According to r2SCAN, Ca$_3$BaSi$_{10}$O$_6$N$_{12}$ (P1, no. 1) has an elastic constant (C11) of 296 GPa, an elastic constant (C12) of 72.5 GPa, an elastic constant (C13) of 66.1 GPa, an elastic constant (C22) of 247 GPa, an elastic constant (C23) of 100 GPa and an elastic constant (C33) of 299 GPa.